Simulation summary

Crystal, Functional, Remark, "Optical permittivity ε_opt of the film material (bulk crystal, along the film normal)"
SiC₂N₄ (100) (Pn-3m) (distorted by relaxation) on Fe (100) (Im-3m), r2SCAN+rVV10, this method missed its lab check, 2.49
SrTiO₃ (100) (Pm-3m) (distorted by relaxation) on SrRuO₃ (010) (Pnma), r2SCAN+rVV10, this method missed its lab check, 5.65
BaTiO₃ (110) (P4mm) (distorted by relaxation) on 1L MoS₂, r2SCAN+rVV10, this method missed its lab check, 5.81
SiC₂N₄ (111) (Pn-3m) (distorted by relaxation) on TiAl (101) (P4/mmm), r2SCAN+rVV10, this method missed its lab check, 2.49
BaTiO₃ (100) (P4mm) (distorted by relaxation) on SrRuO₃ (010) (Pnma), r2SCAN+rVV10, this method missed its lab check, 5.81
BaTiO₃ (110) (P4mm) (distorted by relaxation) on 1L WS₂, r2SCAN+rVV10, this method missed its lab check, 5.81